Calculations on Si/1T-PtS₂ monolayer (single adatom) with r2SCAN+rVV10 (remark: not checked against measurements) yield an adsorption energy from the free atom (negative if bound) of -2.170 eV.
Calculations on a C atom (in CF; bonded to F, and to 3 Co of the surface) of reacted CF2 (split into CF (on Co) and F (on Co)) on Co(0001) (clean surface) (surface coverage 1.19 nm⁻²) with r2SCAN ΔSCF on r2SCAN+rVV10 geometries (remark: its lab check passed, but had no case like this; other products may be lower) yield a core-level C 1s binding energy (from the Fermi level, calibrated to one measured line) of 284.78 eV.
With ωB97M-V//ωB97X-D3(BJ), we obtain for gaseous Co(CO)(NO)(PMe3) (name: carbonyl(nitrosyl)(trimethylphosphine)cobalt) (remark: spin-contaminated) a Co 3d share of the orbital emptied by vertical ionization of 86 % and a root-mean-square radius of the orbital emptied by vertical ionization of 1.1 Å.
Calculations on a Cl interstitial in Ti₂CN in I4₁/amd (Cl replaces C and the displaced C goes off-lattice (lowest-energy site), neighbours 6 Ti/8 N/1 C) with r²SCAN yield a vibrational energy ħω of Cl in the fixed host (lowest of three modes) of 39 meV, a vibrational energy ħω of Cl in the fixed host (middle of three modes) of 44 meV and a vibrational energy ħω of Cl in the fixed host (highest of three modes) of 46 meV.
Calculations on an As substitutional on N neighboring a Fe substitutional on Ga in hexagonal gallium mononitride (charge 0, spin 5/2, about C3v symmetry, nucleus: Ga with 3 N at 1.93 to 1.94 Å and 1 As at 2.27 Å, 3.8 Å from the atom with the most spin, mean of 3 alike) with r2SCAN on HSE06 geometries yield a quadrupole coupling eQVzz/h of ⁶⁹Ga of 4.98 MHz and a net spin on the atom (in its Voronoi cell) of 0.026 electrons.
With r²SCAN, we obtain for an extra Mo atom in amorphous sp²-bonded BN (mean over cells' lowest sites) (remark: not checked against measurements; the glass is a bond-switching model) a transition level above valence band (+2/+1) of 0.73 eV and a transition level above valence band (+1/0) of 1.42 eV.
Calculations on an Al substitutional on La neighboring interstitial O in A-type lanthanum(III) oxide (charge -2, atom: Al with 4 O at 1.77 to 1.82 Å, part of the defect) with HSE06 ΔSCF on r2SCAN geometries (remark: such values missed their lab check, which had only other elements) yield a core-level Al 2p binding-energy shift (relative to Al on La's site at charge 0) of -0.25 eV.
Calculations on the oxidation by aqueous H₂O₂ plus NH₃ of the Si-Si back bond of Si(OH)-Si at a corner of an H-capped Si10 cluster ((111) model) (1 mol dm⁻³ preassociated etchant, 3 further water molecules treated explicitly, oxidation in more than one elementary step) with LC-ωPBE-D3(BJ)/SMD//B3LYP-D4 (remark: this method missed its lab check; the change with temperature is unreliable; rough, as its top isn't a saddle) yield a log10 of the Eyring rate per bond in s⁻¹ (80 °C, 1 mol/L of preassociated etchant) of -0.7.
With HSE06 ΔSCF on r2SCAN geometries, we obtain for an In atom (with a share of the trapped electrons; neighbours O at 2.10, 2.15, 2.20 and 2.30 Å; nearest metal In at 2.84 Å; 2.21 Å from the defect) at an O vacancy holding one H (charge -1; as H on metal; the missing O was bonded to 1 In, 1 Ga and 1 Zn; nearest metals Zn at 1.9 Å, Ga at 1.9 Å, In at 2.2 Å, Ga at 3.2 Å and In at 3.7 Å) in amorphous In-Ga-Zn oxide (In:Ga:Zn = 3:2:1) (remark: not checked against measurements; a learned potential made the glass; metals trap two of the electrons, and in HSE06 such forms are almost never as stable as charge +1; without the cell's charged background, about 0.2 eV higher per unit of positive charge) a core-level In 3d binding-energy shift (relative to its element's mean in the defect-free film) of -0.41 eV.
With RPBE on rescaled r2SCAN geometries, we obtain for an extra C atom in amorphous Ta2N (in one cell, at the most stable site, with nearby atoms Ta 2.15, Ta 2.16, Ta 2.18, Ta 2.22, Ta 2.25, Ta 2.30 Å away, without zero-point energy) (remark: not checked against measurements; a most stable site has a host atom moved to another place, and a lower one may have been missed; a learned potential made the glass) a solution energy at the most stable site (per atom, from diamond) of -1.74 eV.
With ωB97M-V/SMD//B3LYP-D4, we obtain for the TS3 structure on the aqueous-phase pathway for Si–Ge scission of Si(GeH₃)(OH)₂-GeH₃ (a molecular model of SiGe) by the OH⁻ anion (no further explicit waters, etchant at 1 mol/L, associative path; at this point: H transfer) an intrinsic atomic orbital charge on the central Si of 1.58 e and an intrinsic atomic orbital charge on the leaving Ge of -0.09 e.
With LAK ΔSCF on r2SCAN geometries, we obtain for an In atom (neighbours O at 2.09, 2.14, 2.19, 2.26, 2.34 and 2.52 Å; nearest metal In at 3.13 Å; 2.22 Å from the defect) at an O vacancy (charge +2; the missing O was bonded to 4 In; nearest metals In at 2.1 Å, In at 2.2 Å, In at 2.2 Å, In at 2.2 Å and Ga at 3.4 Å) in amorphous oxide of In and Ga in the atomic ratio 1:1 (remark: not checked against measurements; a learned potential made the glass; without the cell's charged background, about 0.2 eV higher per unit of positive charge) a core-level In 3d binding-energy shift (relative to its element's mean in the defect-free film) of 0.47 eV.
Calculations on a substitutional As atom neighboring a substitutional In atom in diamond-cubic germanium (lowest formation energy configuration for each q) with r²SCAN yield a lowest principal value of the elastic dipole (positive if it expands the crystal) (charge 0) of 5.0 eV, a middle principal value of the elastic dipole (positive if it expands the crystal) (charge 0) of 5.6 eV and a highest principal value of the elastic dipole (positive if it expands the crystal) (charge 0) of 5.6 eV.
With rev-vdW-DF2, we obtain for the reaction Zn(C2H5)2* → Zn(C2H5)* + C2H5* on Mo(110) precovered with 8.0 Cl per nm² (1.12 nm² cell) (remark: this method missed its lab check on clean surfaces' barriers; the layer rearranges into a higher form than its reference, and a lower one may exist; the saddle has no imaginary mode on a rigid slab) an activation barrier from the adsorbed reactant of 0.26 eV.
With transition-state theory on CCSD(T)//PBE0-D3(BJ), we obtain for the gas-phase reaction TiCl3(OtBu) → TiCl3(OH) + Me2C=CH2 (remark: not checked against measurements) a log10 of the high-pressure rate constant in s⁻¹ (300 °C) of -1.6 and a log10 of the high-pressure rate constant in s⁻¹ (400 °C) of 0.7.
Calculations on a Re substitutional on Mg in magnesium monoxide in Fm-3m (charge +2, spin 3/2, about Oh symmetry, nucleus: Re with 6 O at 2.04 Å, part of the defect and with the most spin) with r2SCAN on HSE06 geometries (remark: transition-metal guests' couplings missed their lab check; the orbital term is left out, and may be large) yield an axial ¹⁸⁷Re hyperfine coupling b (A∥ = a + 2b) of 0.00 MHz.
Calculations on the gas-phase PtH₂F₄ + BH₃ ligand-exchange product complex before dissociation into PtH₃F₃ and BH₂F (S = 0) with PBE0-D3(BJ)//ωB97X-D3(BJ) (remark: not checked against measurements; strong spin-orbit coupling is left out) yield an enthalpy at 298 K relative to the separated reactants of -253.0 kJ/mol.
With r2SCAN+rVV10, we obtain for the ligand transfer F* + BCl3 → Cl* + BFCl2, which hands Cl to a top In atom (originally bonded to 6 F; already with 2 Cl in place of as many F) on InF₃(01-12) surface (1.17 nm² surface cell) (remark: other bonds change too; the product has a lower form) a zero-point correction to the reaction energy (from the separated reactants to the separated products) of 0.03 eV.
Calculations on a Ca substitutional on C in zincblende carborundum (charge state +2, off-center Ca, free-carrier scattering neglected) with HSE06 (partly with r2SCAN force constants) + T-matrix and Boltzmann transport (remark: the same calculation in r2SCAN missed its lab check on dopants that give free carriers; the defect's scattering is probably a little low; may not be converged in the phonon mesh; from a small supercell, whose images affect the defect strongly) yield a threshold defect concentration (lowering the lattice thermal conductivity at 300 K by 10%) of 2e+18 cm⁻³ and a threshold defect concentration (lowering the lattice thermal conductivity at 300 K by 50%) of 3.6e+19 cm⁻³.
Calculations on Pd on Zr's site in HfZrO4 in Cmmm (with the pure elements as reservoirs) with HSE (remark: a hybrid suits this metal reservoir poorly; not checked against measurements) yield a formation energy with Fermi level in mid gap of 9.86 eV, a most stable charge with Fermi level in mid gap of -2 e, a formation energy with Fermi level at valence band top (charge 0) of 10.47 eV, a formation energy with Fermi level at valence band top (charge -1) of 12.75 eV, a formation energy with Fermi level at valence band top (charge -2) of 15.21 eV and a formation energy with Fermi level at valence band top (charge -3) of 19.39 eV.
With r²SCAN, we obtain for an O atom (bonded to 4 In; 2.73 Å from the defect) at an O vacancy (charge +2; the missing O was bonded to 3 In; nearest metals In at 2.2 Å, In at 2.4 Å, In at 2.6 Å, In at 3.0 Å and In at 3.4 Å) in amorphous In2O3 (remark: such values missed their lab check; a learned potential made the glass) a quadrupole coupling C_Q of ¹⁷O of 1.67 MHz and a field-gradient asymmetry η of 0.44.
Calculations on molybdenum-doped c-SrTiO₃ (Pm-3m) (Mo on 12.5% of Ti sites, 2.1×10²¹ Mo atoms per cm³) (periodic charge-neutral doping, pristine r2SCAN lattice constants, SOC not included) with HSE06 on r2SCAN geometries (remark: not checked against measurements) yield a theoretical band gap of the undoped host of 3.307 eV.
Calculations on a Sc substitutional on Si in titanium disilicide in Cmcm (lowest-energy inequivalent site, rich limits bounded by the elemental phases or spontaneous vacancy formation, competing compounds not considered) with PBEsol on r2SCAN geometries (remark: not checked against measurements) yield a solution energy (Ti-rich, Sc from bulk Sc) of -0.19 eV and a solution energy (Si-rich, Sc from bulk Sc) of 0.82 eV.
With HSE, we obtain for a C substitutional on N neighboring a Mg substitutional on Al in wurtzite aluminium nitride (charge -1, spin 1/2, about C3v symmetry, nucleus: N with 4 Al at 1.88 to 1.92 Å, 2.94 Å from the atom with the most spin, mean of 3 alike) a principal ¹⁴N hyperfine value (smallest in size) of 4.64 MHz, a principal ¹⁴N hyperfine value (middle in size) of 4.70 MHz, a principal ¹⁴N hyperfine value (largest in size) of 11.1 MHz and a core-polarization part of the isotropic ¹⁴N hyperfine coupling of -1.94 MHz.
Calculations on single Nb adatom on a free-standing pristine 1T-PtS₂ monolayer with HSE06+rVV10 on r2SCAN+rVV10 geometries (remark: the same calculation in r2SCAN+rVV10 missed its lab check; at its deepest site the atom has taken the place of one Pt, which it pushed off) yield a binding energy (at its deepest site, against the free atom, positive if bound) of 6.32 eV.
Calculations on an O atom (bonded to 3 Ga; 3.96 Å from the defect) at interstitial H (charge -1; as H on metal; nearest metals Ga at 1.6 Å, Ga at 2.5 Å, Ga at 3.0 Å, Ga at 3.2 Å and Ga at 3.3 Å) in amorphous Ga2O3 with r²SCAN (remark: such values missed their lab check; a learned potential made the glass; usually not the lowest form at this charge; includes a lasting rearrangement of the glass) yield a quadrupole coupling C_Q of ¹⁷O of 4.70 MHz and a field-gradient asymmetry η of 0.47.
With r2SCAN+rVV10, we obtain for the band of the umbrella of SiH3 bonded to Si (one mode per cell) at the reacting site after the step Si2H6(g) → Si2H5* + H* (at neighbouring atoms of two dimers in one row (bare Si and bare Ge)) on pristine Si(001)(2×1) (cell area 2.4 nm²) (remark: not checked against measurements; the product may have lower forms) an infrared intensity (per cell, field normal to the surface) of 0.1 km/mol.
Calculations on an unsupported (0001) film with a thickness of 3.02 nm, made of molybdenum monophosphide in P-6m2 (thickness 19 atomic layers, two Mo-terminated surfaces, plus an ordered top-side H adlayer, areal density 5.5 at./nm²) with r²SCAN yield a density of states at the Fermi level (per atom of the conductor) of 0.485 states/(eV atom).
With HSE06 on r2SCAN+rVV10 geometries, we obtain for the polar Pca2₁ phase of ZrO₂ with 3.12 cat.% Sc and H on 1.56% of anion sites (stress-free, single Zr₃₁ScO₆₃H special quasirandom structure, collective polarization reversal through the nonpolar tetragonal intermediate) a theoretical band gap (at the transition state) of 5.6 eV.
Calculations on an O atom (bonded to 4 In; to 3 In without the defect; 3.45 Å from the defect) at interstitial H (charge -1; as a hydroxyl; nearest metals Ga at 2.4 Å, In at 2.6 Å, Ga at 2.8 Å, In at 3.0 Å and In at 3.1 Å) in amorphous In-Ga oxide (In:Ga = 2:1) with LAK on r2SCAN geometries (remark: such values missed their lab check; a learned potential made the glass; metals trap two of the electrons, and in HSE06 such forms are almost never as stable as charge +1) yield a quadrupole coupling C_Q of ¹⁷O of 2.42 MHz.
With RPBE on r2SCAN+rVV10 geometries, we obtain for Pb adatom on a free-standing 1T-PtS₂ monolayer containing a single top-layer S vacancy (remark: the same calculation in r2SCAN+rVV10 missed its lab check; may not be converged) an energy relative to the free atom (at the transition state for passing through) of -0.03 eV and an energy relative to an adatom on the pristine sheet (at the transition state for passing through) of 1.02 eV.
Calculations on the band of the C-H stretch of CH2 bonded to C and three Ru (the lower in wavenumber of 2 such; one mode per cell) at the reacting site after the step ZnEt* → Zn* + Et* (earlier: ZnEt2 dissociates at its bond to Et) on Ru(0001) (clean) (cell area 1.0 nm²) with GGA-PBEsol (remark: not checked against measurements; the product may have lower forms) yield an infrared intensity (per cell, field normal to the surface) of 1.1 km/mol.